Q: What does DFT-HSE06 give for BiEuLi (No. 194) (on the lattice of LiBaBi) (remark: doubtful)?
A: The computed band gap is 0.44 eV.

Task: estimate the DFT (LDA) result for CuK<sub>3</sub>S<sub>2</sub> (No. 141).
Answer: computed band gap 1.99 eV

Q: What does DFT-r2SCAN give for AuFe<sub>4</sub>Nb<sub>5</sub> (No. 123)?
A: The computed band gap is 0.00 eV.

Q: What does HISS give for Mn2V3AlS8 (R-3m)?
A: The computed band gap is 2.17 eV.

Q: What does HISS give for CeAs<sub>5</sub> (No. 11)?
A: The computed band gap is 0.00 eV.

Task: estimate the HSE06+D3(BJ) result for C6H14N2Te10 (P-1).
Answer: computed band gap 1.53 eV

Q: What does DFT-HSE06 give for hexagonal SrNiO3 (P63/mmc) (+0.8% biaxial strain in the (11-20) plane)?
A: The computed band gap is 3.12 eV.

Task: estimate the DFT-r2SCAN result for Nb2O5 (Pmma) (+2% biaxial strain in the (001) plane, other dimensions held).
Answer: computed band gap 1.65 eV
In experiments on unstrained Nb2O5 (phase not stated), the band gap is 3.4 eV (approximate).

Q: What does DFT-HSE06 give for TiPdGe (P-62m) (+2.4% uniaxial strain along [0001], other dimensions held)?
A: The computed band gap is 0.00 eV.

Q: What does DFT-r2SCAN give for Sn<sub>3</sub>Pt<sub>2</sub>IrRu<sub>3</sub>Ti<sub>3</sub> (No. 44) (+2.25% uniaxial strain along [100])?
A: The computed band gap is 0.00 eV.

Q: What does r2SCAN0 give for chalcopyrite ZnGeAs2 (I-42d)?
A: The computed band gap is 1.77 eV.
When ZnGeAs2 (I-42d) is measured, the band gap is 1.15 eV (chalcopyrite, 300 K).

Q: What does PBEsol+DMFT give for IrNi5 (C2/m) (+1.6% uniaxial strain along [001], other dimensions held)?
A: The computed band gap is 0.00 eV.